When rock-salt AgCl (space group Fm-3m) (+1.5% uniaxial strain along [110]) is calculated with DFT (PBEsol), the static dielectric constant is 12. When unstrained AgCl (Fm-3m) is measured, the static permittivity is 11.2 (298 K, at 1 MHz).

When tetragonal Al2PAs (space group No. 115) (+1.8% [100]/[001] shear strain) is calculated with DFT (PBE), the static dielectric constant is 11.

When tetragonal Zr3TiO8 (space group No. 121) is calculated with DFT (PBEsol), the static dielectric constant is 43.

We ran DFT (PBEsol) on HfZrO4 (space group P-4m2) and found that its static dielectric constant is 55. In experiments on Hf0.5Zr0.5O2 (alloy, mixed orthorhombic/tetragonal), the static permittivity is 36 (298 K, 10 nm ALD film, oxygen-rich (10 s ozone dose), 1 kHz, zero bias, small-signal capacitance).

We ran r²SCAN+D4 on K4Br3Cl (space group Im-3m) and found that its static dielectric constant is 8.

We ran DFT (PBEsol) on trigonal GaAl2B3N6 (space group No. 156) (+1.5% [11-20]/[1-100] shear strain) and found that its static dielectric constant is 10.

When monoclinic Sc2Ti2O7 (space group No. 12) (+1.5% [100] uniaxial strain) is calculated with DFT (PBEsol), the static dielectric constant is 16.

When pseudocubic cadmium indium selenide (uniaxial ε_[100] = -3.6%, ε_⊥ = 0) is calculated with DFT (PBEsol) (remark: doubtful), the static dielectric constant is 12.

When trigonal W2SeTe3 (space group No. 156) ((0001) biaxial strain, ε_∥ = -2.4%, ε_⊥ = 0) is calculated with PBE+D3(BJ) (remark: doubtful), the static dielectric constant is 18.

When cotunnite-type barium difluoride is calculated with DFT (PBEsol), the static dielectric constant is 12. Experimentally, BaF2 (fluorite, Fm-3m) has a static permittivity of 7.33.

When trigonal elemental selenium (Se) (space group No. 152) (+3% (0001) biaxial strain) is calculated with PBE+D3(BJ) (remark: doubtful), the static dielectric constant is 20. As measured, unstrained Se (trigonal, P3121) has a static permittivity of 8.5.

When trigonal Ga5AlN6 (space group No. 156) (-1.2% (10-10) biaxial strain) is calculated with DFT (PBE), the static dielectric constant is 10.

When monoclinic Sc2InAlN4 (space group No. 8) is calculated with DFT (PBE), the static dielectric constant is 48.

When trigonal LuInGa2O6 (space group No. 164) (keeping the ScInGa2O6 lattice) is calculated with DFT (PBEsol), the static dielectric constant is 14.

When Sn3SiC4 (space group P-43m) (-0.75% biaxial strain in the (001) plane) is calculated with DFT (PBEsol), the static dielectric constant is 13.

When rutile zinc(II) fluoride (space group No. 136) is calculated with r2SCAN meta-GGA, the static dielectric constant is 8.

We ran DFT (PBE) on double perovskite Ba2CaMoO6 (-1.5% (001) biaxial strain) and found that its static dielectric constant is 50.

We ran DFT (PBEsol) on rhombohedral Sc2GaAlO6 (space group No. 146) and found that its static dielectric constant is 17.

We ran DFT (PBEsol) on elpasolite (dipotassium sodium aluminum hexafluoride) (-2.25% (111) biaxial strain) and found that its static dielectric constant is 7.

When β-trisilicon tetranitride (space group No. 176) (uniaxial ε_[1-100] = +3.6%, ε_⊥ = 0) is calculated with DFT (PBE), the static dielectric constant is 8. In experiments on unstrained Si3N4 (P63/m), the static permittivity is 7.9 (ceramic, hot-pressed, at 10 GHz).

When trigonal CaMg2Sb2 (space group No. 164) (+2.4% (10-10) biaxial strain) is calculated with DFT (PBEsol), the static dielectric constant is 18.

When α-zirconium nitride bromide is calculated with PBE+D3(BJ), the static dielectric constant is 17.

When orthorhombic ZrHf2O6 (space group No. 21) is calculated with DFT (PBEsol), the static dielectric constant is 5.

When tetragonal perovskite lead(II) titanate is calculated with DFT (PBE), the static dielectric constant is 33. When PbTiO3 (P4mm) is measured, the static permittivity is 200 (perovskite, approximate value).

When rhombohedral SnSiC2 (space group No. 160) is calculated with BLYP, the static dielectric constant is 12.

We ran DFT (PBEsol) on trigonal AlGaP2 (space group No. 156) and found that its static dielectric constant is 12.

When trigonal GaAl2N3 (space group No. 156) is calculated with DFT (PBEsol), the static dielectric constant is 9.

We ran DFT (PBEsol) on trigonal BaSr2O3 (space group No. 164) and found that its static dielectric constant is 29.

We ran DFT (PBE) on trigonal MgCdTe2 (space group No. 156) (remark: doubtful) and found that its static dielectric constant is 10.

When ZnCl2 (space group R-3m) is calculated with PBE+D3(BJ), the static dielectric constant is 9.

When orthorhombic zirconium(IV) oxide (ZrO2) (space group No. 29) (+1.6% [001] uniaxial strain) is calculated with DFT (PBE), the static dielectric constant is 30. Measurements on unstrained ZrO2 (phase not stated) find a static permittivity of 25 (approximate value).

We ran DFT (PBEsol) on Cs2AgInCl6 double perovskite (space group Fm-3m) (remark: doubtful) and found that its static dielectric constant is 10.